At the r²SCAN+rVV10 level, wurtzite AlN co-doped with 25% Mg and 25% Zr on the cation sublattice, with the dopants filling adjacent basal planes one after another (zero stress, Al24Mg12Zr12N48 supercell, homogeneous polarization switching via the layered hexagonal phase) shows an average displacement of the anions with respect to the cations of 1.246 angstrom and a path-averaged effective charge of an anion of -2.86 e.

At the r²SCAN-D4/SMD//B3LYP-D4 level, the Ge-Ge bond oxidation by aqueous H2SO5 in wet etching of germanium (modeled as a Ge(GeH3)3-GeH3 cluster) (one-step oxidation by 1 molar preassociated etchant with 3 added explicit waters) (remark: this method missed its lab check; the change with temperature is unreliable; another saddle is lower in this method; ωB97M-V's barriers for Ge and SiGe are far above those from measured etch rates) shows a per-bond log10 TST rate (rate in s⁻¹) for 1 M preassociated etchant at T = 80 °C of -2.7 and a per-bond log10 TST rate (rate in s⁻¹) for 1 M preassociated etchant at T = 130 °C of -1.9.

According to r2SCAN meta-GGA, C_Sb substitutional defect at a 30° Shockley partial with Ga core in GaSb (gallium antimonide) (F-43m) (Burgers vector 1/6⟨112⟩, line along ⟨110⟩, glide plane (111), core structure: glide set, with its core atoms paired along the line, one defect per 17.3 Å of line) (remark: this method missed its lab check in Si; includes the potential of a charged line, which depends on the cell) has a defect–dislocation binding energy for q = -1, positive for attraction of 0.29 eV.

According to rev-vdW-DF2//r²SCAN+rVV10, the reaction GeCl3* + H* → GeCl2* + HCl(g) (elimination from an adsorbed fragment; the group's Cl leaves with the other site's H) at the two atoms of one dimer (Si-GeCl3 and Si-H) on otherwise hydrogen-covered, 2×1-reconstructed (001) surface of silicon (2.36 nm² supercell) (remark: not checked against measurements; the saddle may be that of another motion) has an activation energy Ea of 2.44 eV.